{"formula": "Pd₃PtGe₂Ga₂", "sg": "Pm", "case": "lattice parameters set to Pd₃PtGe₂Si₂ values", "xc": "GGA-PBEsol", "density of states at the Fermi level [states/eV per atom]": 0.300}
{"formula": "indium monosulfide", "sg": "P6₃/mmc", "case": "atoms initially in the NiAs-type arrangement", "xc": "rev-vdW-DF2", "density of states at the Fermi level [states/eV per atom]": 0.316, "average Fermi velocity [10⁵ m/s]": 7.341}
{"formula": "VRuO₄ (vanadium ruthenium oxide)", "sg": "Cmmm", "case": "uniaxial strain ε = +1.2% along [001]", "xc": "GGA-PBE", "density of states at the Fermi level [states/eV per atom]": 0.679, "E_strained − E_unstrained [meV per atom]": 1.167, "uniaxial stress (+ tensile, − compressive) [GPa]": 2.631}
{"formula": "gallium antimonide", "sg": "I4mm", "case": "external pressure of 1.5 GPa", "xc": "optB88-vdW", "density of states at the Fermi level [states/eV per atom]": 0.584, "average Fermi velocity [10⁵ m/s]": 7.881}
{"formula": "Hf2Si2Ge3C", "sg": "Fmm2", "xc": "WC", "density of states at the Fermi level [states/eV per atom]": 0.457}
{"formula": "PbCdHgSn₂S₅", "sg": "I4mm", "xc": "GGA-PBE", "density of states at the Fermi level [states/eV per atom]": 0.177}
{"formula": "Nb-W-Al compound NbWAl", "sg": "P6̄m2", "xc": "GGA-PBEsol", "density of states at the Fermi level [states/eV per atom]": 0.668, "average Fermi velocity [10⁵ m/s]": 4.551}
{"formula": "Ti-Pd compound Ti₃Pd", "sg": "Pm3̄m", "xc": "GGA-PBE", "remark": "doubtful", "density of states at the Fermi level [states/eV per atom]": 1.543, "average Fermi velocity [10⁵ m/s]": 2.277}
{"formula": "Ta-W-Al compound TaWAl", "sg": "P6̄m2", "xc": "PW91", "density of states at the Fermi level [states/eV per atom]": 0.618, "average Fermi velocity [10⁵ m/s]": 4.751}
{"formula": "CuTa₂P₃F₃", "sg": "Cm", "xc": "LDA", "density of states at the Fermi level [states/eV per atom]": 0.341}
{"formula": "BaSrNb₂O₆ (barium strontium niobium oxide)", "sg": "P4/mmm", "case": "(001)-plane biaxial strain: -2.25%", "xc": "GGA-PBEsol", "density of states at the Fermi level [states/eV per atom]": 0.256, "⟨σ∥⟩ (tension positive) [GPa]": -9.863}
{"formula": "zinc metagermanate", "sg": "Cm", "xc": "GGA-PBEsol", "density of states at the Fermi level [states/eV per atom]": 0.026}
{"formula": "PdPtGeSi", "sg": "Pm", "case": "external pressure of 10 GPa", "xc": "GGA-PBEsol", "density of states at the Fermi level [states/eV per atom]": 0.242}
{"formula": "Ti2Se3Te", "sg": "P3m1", "case": "on the lattice of Mo2Se3Te", "xc": "PBE+D3(BJ)", "density of states at the Fermi level [states/eV per atom]": 0.719}
{"formula": "CdCu3O4", "sg": "Pm", "xc": "revPBE+D3(BJ)", "density of states at the Fermi level [states/eV per atom]": 0.526}
{"formula": "C15 TiCo₂", "xc": "GGA-PBEsol", "density of states at the Fermi level [states/eV per atom]": 1.457}